Calculations on the (101) surface of RhCo2Ni2Al5 (P4/mmm) (11.2 Å film) with r2SCAN (remark: doubtful) yield a surface energy of 2.5 J/m2.
Calculations on a neutral silicon monovacancy (site 2 of 5) in orthorhombic GeSi₈C₃ (Pmm2, no. 25) (48-atom simulation cell, with respect to the elemental phases) with AM05 (remark: doubtful: it includes the strain energy of another functional's geometry) yield a formation energy of 0.9 eV.
With MACE-MPA-0 (machine-learned potential), we obtain for cubic Zn₃Ni₁₂Ge (Im3̄m, no. 229) a bulk modulus of 164 GPa.
With BEEF-vdW, we obtain for tetragonal BiAu₂Mg (P4/mmm, no. 123) a density of states within about 0.2 eV of the Fermi level of 0.322 states/eV per atom and a mean Fermi velocity of 9.063 10⁵ m/s.
Calculations on trigonal Ca₂BaP₂ (P3̄m1, no. 164) with evGW0@r2SCAN yield a calculated widest gap near the Fermi level of 2.502 eV and a calculated gap between filled and empty levels of 2.502 eV.
Calculations on a neutral aluminum-on-hafnium antisite defect in tetragonal AlNbHf₂ (P4/mmm, no. 123) (32 atoms/cell) with rev-vdW-DF2 yield a density of states within about 0.4 eV of the Fermi level of 0.862 states/eV per atom.
Calculations on the (100) facet of orthorhombic AlTi₄ (Imma, no. 74) (d_slab = 6.6 Å) with HSE06 yield a density of states within about 0.2 eV of the Fermi level of 0.839 states/eV per atom.
Calculations on a nickel atom occupying an iridium lattice site in rhombohedral ZnIr₂Sr (R3̄m, no. 166) (1 in every 16 substituted) with PBEsol yield a substitution energy of -0.1 eV.
Calculations on Pb5SnSe6 (Amm2) with r2SCAN+rVV10 yield a lattice constant a of 13.20 Å, a lattice constant b of 4.276 Å, a lattice constant c of 11.99 Å, a density of 7.989 g/cm³, a mean distance to the nearest neighbour of 2.796 Å and a mean spacing of the layers of 5.995 Å.
With PBEsol+SOC, we obtain for orthorhombic CuPd₄ (Fmmm, no. 69) a calculated band gap of 0.0 eV.
Calculations on the neutral yttrium self-interstitial in rhombohedral Y₈CN₃ (R3̄m, no. 166) (48-atom simulation cell, with respect to the elemental phases) with optB88-vdW (remark: doubtful: it includes the strain energy of another functional's geometry) yield a formation energy of 3.7 eV.
With revTPSS, we obtain for tetragonal InPt₂Ti₂Sb (I4̄2d, no. 122) (remark: doubtful: it includes the strain energy of another functional's geometry) a formation energy of -0.7 eV/atom.
With r2SCAN, we obtain for a neutral interstitial carbon atom in hexagonal GaPt₂Mg (P6₃/mmc, no. 194) (32-atom simulation cell, with respect to the elemental phases) a formation energy of 2.7 eV.
Calculations on a neutral gallium monovacancy (site 1 of 3) in tetragonal Al₃Ga₄ZnSr₂ (P4̄m2, no. 115) (30-atom simulation cell, with respect to the elemental phases) with HSE06 (remark: doubtful: it includes the strain energy of another functional's geometry) yield a formation energy of 1.2 eV.
With r2SCAN, we obtain for the (100) facet of orthorhombic CdSr₂Sb₂ (Cmc2₁, no. 36) (d_slab = 4.7 Å) a calculated smallest direct gap of 0.809 eV.
With r2SCAN, we obtain for Na2ZnSnS4 (I-42m) a shear modulus (Hill average) of 8.89 GPa, a Young's modulus (Hill average) of 24.89 GPa, an elastic constant C11 of 48.77 GPa, an elastic constant C12 of 43.71 GPa, an elastic constant C13 of 30.25 GPa and an elastic constant C33 of 70.56 GPa.